DFT results

Calculations on neutral Ge on the Sn site (GeSn) in Ge2Sn (space group P-3m1) (24-site supercell, μ_Sn at the Sn-rich limit) with PET-MAD-S 1.6 (machine-learned potential) yield a defect formation enthalpy ΔH_f of -0.42 eV.